First-principles data

r2SCAN predicts that Ac5TlAl5 (P-6m2) has a unscreened plasma energy of free electrons of 2.33 eV, a lowest plasmon of 11.28 eV, a plasmonic quality −ε1/ε2 at 633 nm of 0.07, a sunlight absorbed by an opaque piece of 38 %, a daylight through a 10 nm film of 17 % and a width of hyperbolic range of 0.00 eV.
r2SCAN predicts that Cu4NiPd5 (P4/mmm) has a mean Bader charge (Ni) of 0.35 e, a mean Bader charge (Pd) of -0.27 e and a mean Bader charge (Cu) of 0.25 e.
r2SCAN predicts that Pd5Rh (P4/mmm) has an electrons per atom (filled shells, Rh 4d) of 8.1, a band centre from the Fermi level (filled shells, Rh 4d) of -2.68 eV, an electrons per atom (filled shells, Pd 4d) of 9.2 and a band centre from the Fermi level (filled shells, Pd 4d) of -2.69 eV.
r2SCAN predicts that MnAs2 (Pnnm) has a resistivity times mean free path along worst axis of 32.4 ×10⁻¹⁶ Ω m².
r2SCAN gives CaLaPd2Zn2 (P-3m1) a wavelength (dip in reflectance) of 390 nm and a reflectance (dip in reflectance) of 43 %.
r2SCAN predicts that Al8MgY3 (R3m) has an interband ε2 (3 eV) of 18 and an interband ε2 (5 eV) of 6.3.
r2SCAN+U predicts that Ac3CoO6 (Cmc21) has an electrons per atom (filled shells, Co 3d) of 6.8, a band centre from the valence band top (filled shells, Co 3d) of -4.27 eV, an electrons per atom (filled shells, Ac 6d) of 1.1, a band centre from the valence band top (filled shells, Ac 6d) of -2.27 eV, an electrons per atom (filled shells, Ac 5f) of 0.4 and a band centre from the valence band top (filled shells, Ac 5f) of -1.71 eV.
r2SCAN gives Ag6Au5Cu (Immm) an absorption of a small sphere in water (400 to 700 nm) of 36 μm²/μm³ and an absorption of a small sphere in water (700 to 1350 nm) of 0.83 μm²/μm³.
r2SCAN predicts that Ca2O8SnTi2 (C2/m) has an energy above hull of 41 meV/atom, a cohesive energy of 6.08 eV/atom, a density of 4.19 g/cm³ and a formation energy with spin-orbit coupling of -3.040 eV/atom.
r2SCAN predicts that Sc3Pt2AuIn3 (P-62m) has an electrons per atom (filled shells, Sc 3d) of 1.8, a band centre from the Fermi level (filled shells, Sc 3d) of -2.14 eV, an electrons per atom (filled shells, Pt 5d) of 9.0, a band centre from the Fermi level (filled shells, Pt 5d) of -3.42 eV, an electrons per atom (filled shells, Au 5d) of 9.5 and a band centre from the Fermi level (filled shells, Au 5d) of -5.43 eV.
r2SCAN gives Ge3Hf3Ni (C2/m) a states at the Fermi level of 0.42 per eV per atom.
r2SCAN predicts that Au5Sb (C2/m) has an absorption of a small sphere in water (400 to 700 nm) of 17 μm²/μm³ and an absorption of a small sphere in water (700 to 1350 nm) of 3.1 μm²/μm³.
r2SCAN gives Au4Sc3Y (R-3m) a volume of 20.4 Å³ per atom.
r2SCAN predicts that F6Na2Rh (P4_2/mnm) has an electrons per atom (filled shells, Rh 4d) of 6.6, a band centre from the valence band top (filled shells, Rh 4d) of -3.27 eV, an electrons per atom (filled shells, F 2p) of 5.6 and a band centre from the valence band top (filled shells, F 2p) of -3.58 eV.
r2SCAN predicts that MnNaPaS4 (Imma) has a sizes of spin moments (with spin-orbit coupling, Mn) of 4.31 μB.
r2SCAN+U+rVV10 gives CaFe2I8 (C2/m) a mean electron effective mass of 6.00 electron masses.
r2SCAN gives FeMnZr2 (P4/mmm) a formation energy of 0.00 eV per atom.
r2SCAN gives NSc3Zn (R-3c) a field gradient Vzz (Sc) of -6.57 ×10²¹ V/m², a field gradient's asymmetry (Sc) of 0.02, a quadrupole coupling size (Sc) of 35.0 MHz, a highest NQR line (Sc) of 7.49 MHz, a field gradient Vzz (Zn) of -1.27 ×10²¹ V/m² and a field gradient's asymmetry (Zn) of 0.00.
r2SCAN predicts that Hf5In6Zr (Cmmm) has a mean Bader basin volume (Hf) of 18.6 Å³, a mean Bader basin volume (Zr) of 17.9 Å³ and a mean Bader basin volume (In) of 24.4 Å³.
r2SCAN predicts that SrPt2In5 (Immm) has an interband ε2 (3 eV) of 10 and an interband ε2 (5 eV) of 5.0.
r2SCAN gives Ba3MgGa4 (Pmmn) a unscreened plasma energy of free electrons of 1.58 eV, a least unscreened plasma energy over polarisations of 0.87 eV, a lowest plasmon of 10.32 eV, a sunlight absorbed by an opaque piece of 47 %, a daylight through a 10 nm film of 24 % and a width of hyperbolic range of 0.00 eV.
r2SCAN predicts that SrPt2Sn4 (Pnma) has a mean Bader charge (Sr) of 1.35 e, a mean Bader charge (Pt) of -1.35 e and a mean Bader charge (Sn) of 0.34 e.
HSE06 predicts that AgCaCs2F6 (P4/mmm) has a sizes of the largest moments within atomic spheres (Ag) of 0.64 μB and a sizes of the largest moments within atomic spheres (F) of 0.10 μB.
r2SCAN gives Mg14NbSb (Amm2) a states at the Fermi level per eV per atom of its element (Nb 4d) of 1.12, a states at the Fermi level per eV per atom of its element (Sb 5s) of 0.015 and a states at the Fermi level per eV per atom of its element (Sb 5p) of 0.27.
r2SCAN gives LiMgPb2 (P4/mmm) a mean Bader basin volume (Li) of 4.2 Å³, a mean Bader basin volume (Mg) of 8.3 Å³ and a mean Bader basin volume (Pb) of 41.9 Å³.
r2SCAN+rVV10 gives SbSeSn (R-3m) a hole mass (in the ab plane) of 0.45 m_e and a hole mass (along c) of 0.59 m_e.
r2SCAN predicts that La6Pd5Rh (Immm) has a mean interband ε2 from 800 to 2500 nm of 9.3.
r2SCAN predicts that Ag5Y (C2/m) has a resistivity times mean free path along worst axis of 15.8 ×10⁻¹⁶ Ω m².
r2SCAN+U predicts that SnWF6 (C2/c) has a nearest neighbours (W–F) of 1.93 Å and a nearest neighbours (Sn–F) of 2.15 Å.
r2SCAN gives CoRh5Zn4 (P4/mmm) a nearest neighbours (Co–Rh) of 2.55 Å and a nearest neighbours (Rh–Zn) of 2.57 Å.
r2SCAN predicts that Ba3Cl2O5Yb2 (I4/mmm) has an electrons per atom (filled shells, O 2p) of 5.1, a band centre from the valence band top (filled shells, O 2p) of -2.15 eV, an electrons per atom (filled shells, Cl 3p) of 5.7 and a band centre from the valence band top (filled shells, Cl 3p) of -3.57 eV.
r2SCAN shifted to the HSE06 gap gives C2FeN2Sr2 (Ibam) a refractive index at 589 nm (along a) of 4.01, a refractive index at 589 nm (along b) of 2.93 and a refractive index at 589 nm (along c) of 4.38.